Calculations on SnBi3As6 [R3m] (start: r²SCAN) with G₀W₀@r²SCAN yield a lifetime of electrons at 2 eV by G0W0 of 16.0 fs, an inelastic mean free path of electrons at 2 eV by G0W0 of 9.7 nm, a lifetime of holes at 2 eV by G0W0 of 8.6 fs, an inelastic mean free path of holes at 2 eV by G0W0 of 5.6 nm and an inelastic mean free path of electrons at 5 eV by G0W0 of 1.6 nm.